DFT results

La3NiRh2Sn3 (space group P-62m, hexagonal) by HSE06 => elastic constant C33 160.0 GPa, elastic constant C44 51.49 GPa, Poisson's ratio (Hill average) 0.304, longitudinal speed of sound in a polycrystal 4.268 km/s, transverse speed of sound in a polycrystal 2.266 km/s, elastic Debye temperature 267.3 K
Pd3Bi (space group I4/mmm) by HSE06 => density of states within about 0.2 eV of the Fermi level 0.325 states/eV per atom, mean Fermi velocity 7.089 10⁵ m/s